First-principles data

Task: estimate the r²SCAN+rVV10 result for the reaction Cl* + PH2(tBu) → PH(tBu)* + HCl (PH2(tBu) = (tert-butyl)phosphine) on Si0.5Ge0.5(100)(2×1) at 1 ML Cl coverage (one Cl on each dimer atom) (1.22 nm² cell) (remark: one random arrangement of the alloy).
Answer: dTS(H–Cl) of the bond formed in the reaction 1.30 Å, dTS(P–Ge) of the bond formed in the reaction 2.33 Å, dTS(H–P) of the bond cleaved in the reaction 2.57 Å, dTS(Cl–Ge) of the bond cleaved in the reaction 3.69 Å, minimum possible magnitude of the transition state's imaginary frequency 266 cm^-1 and zero-point energy correction to the transition-state energy relative to the separated reactants 0.00 eV